cubic aluminum arsenide; SevenNet-0 (machine-learned potential); formation energy -0.50 eV per atom; vs experimental value: formation enthalpy = -27 kcal/mol
ordered Ge$_{0.5}$Si$_{0.5}$O$_{2}$ (No. 20), (110) facet, 5.0 Å thick; HSE06@PBE; ionization energy 9.83 eV